Calculated properties

crystal & symmetry & functional & states at the Fermi level [per eV per atom] \\
\hline
Sr2MgNiSn6 & P-3m1 & DFT-r2SCAN & 0.55 \\
Ca$_{16}$Si$_{17}$N$_{34}$ & #216 & DFT-r2SCAN & 0.22 \\
SrNiS$_{2}$ & #129 & DFT-r2SCAN & 0.10 \\
m-tantalum trisulfide & - & r²SCAN+rVV10 & 0.099 \\
Sc$_{3}$ZrCu$_{2}$ & #99 & DFT-r2SCAN & 0.98 \\
Sc$_{5}$ZrIr$_{6}$ & #71 & DFT-r2SCAN & 0.53 \\
monoclinic BiIrMg$_{4}$ & C2/c & DFT-r2SCAN & 0.38 \\
Y2RhIr & Fm-3m & DFT-r2SCAN & 0.35 \\
TiRh$_{3}$Ga$_{2}$ & #65 & DFT-r2SCAN & 0.42 \\
Sr$_{4}$Nb$_{3}$VO$_{12}$ & #229 & r²SCAN+U & 0.14 \\
ScNiRhIn & F-43m & DFT-r2SCAN & 0.74 \\
LaMn$_{2}$B$_{6}$ & #71 & DFT-r2SCAN & 0.25 \\